| crystal | functional | remark | activation energy (Ea) relative to the adsorbed reactant state [eV] | energy of the activated complex relative to the reactant in the gas phase [eV] |
|---|---|---|---|---|
| MoF5(a) → MoF4(a) + F(a) on the Si-terminated (112) face of the tetragonal polymorph of MoSi2 | r2SCAN+rVV10//rev-vdW-DF2 | the same calculation in rev-vdW-DF2 missed its lab check; further bonds break past the saddle | 0.27 | -3.14 |